Calculated properties

LaBaNO in R3m, No. 160 by MACE-MPA-0 (machine-learned potential) → lowest ω_opt(Γ) (< 0 if imaginary) 54.03 cm⁻¹
Mn2Mo in I4/mmm by OFR2 (remark: doubtful) → magnetic moment per atom 1.0 μ_B/atom